formula, theory, remark, result
ErSb (100) (Fm-3m) on Yb (100) (Fm-3m), r2SCAN+rVV10, -, work per unit area to separate the interface into two free surfaces 1.22 J m-2; shortest interatomic distance across the interface 3.04 Å
"P63mc GaN(0001)A on Fm-3m ZrO2(111), fit 2", r2SCAN+rVV10, -, work per unit area to separate the interface into two free surfaces 1.97 J m-2; shortest interatomic distance across the interface 1.87 Å; interfacial dipole 1.43 eV
Pm-3m SrTiO3(100) on P63/mmc CuScO2(11-20), r2SCAN+rVV10, -, work per unit area to separate the interface into two free surfaces 1.64 J m-2; shortest interatomic distance across the interface 1.93 Å; interfacial dipole 0.829 eV
polar orthorhombic hafnia-type HfO2 (110)–V (110) interface, r2SCAN+rVV10, this method failed a lab check: a work of adhesion's change between two substrates, reversible work per unit area to separate the interface into two free surfaces 2.50 J m-2; work of adhesion Wad (at most 2γ_metal) 2.50 J m-2; equilibrium contact angle 98.4 deg
"BaMoO3 (100) (Pm-3m) on Au (100) (Fm-3m), fit 2", r2SCAN+rVV10, -, work per unit area to separate the interface into two free surfaces 1.46 J m-2; shortest interatomic distance across the interface 3.55 Å; contact potential Vc -4.29 eV
WC (10-11) (P-6m2) on YSi2 (10-11) (P6/mmm), r2SCAN+rVV10, -, work per unit area to separate the interface into two free surfaces 3.38 J m-2; shortest interatomic distance across the interface 2.47 Å; contact potential Vc 0.0647 eV
Fm-3m K2Se(110) on Cc Ga2Se3(010), r2SCAN+rVV10, -, work per unit area to separate the interface into two free surfaces 0.822 J m-2; shortest interatomic distance across the interface 2.37 Å; interfacial dipole -1.77 eV
"TbHg (100) (Pm-3m) on ZnO (10-10) (P63mc), fit 2", r2SCAN+rVV10, this method failed a lab check: work of separation, work per unit area to separate the interface into two free surfaces 2.50 J m-2
AlF3 (11−20)–Al (001) interface, r2SCAN+rVV10, this method failed a lab check: a work of adhesion's change between two substrates, reversible work per unit area to separate the interface into two free surfaces 0.170 J m-2; work of adhesion Wad (at most 2γ_metal) 0.174 J m-2; equilibrium contact angle 149 deg
BaTe (100) (Fm-3m) on Ba4As2O (001) (I4/mmm), r2SCAN+rVV10, -, work per unit area to separate the interface into two free surfaces 0.781 J m-2; shortest interatomic distance across the interface 3.32 Å; interfacial dipole 0.669 eV
Fm-3m MgO(100) on I4/m CsAgO(110), r2SCAN+rVV10, -, work per unit area to separate the interface into two free surfaces 0.391 J m-2; shortest interatomic distance across the interface 2.28 Å; interfacial dipole 1.81 eV
P42/mnm MoO2(100) on P21/c ZrO2(110), r2SCAN+rVV10, this method failed a lab check: work of separation, work per unit area to separate the interface into two free surfaces 1.32 J m-2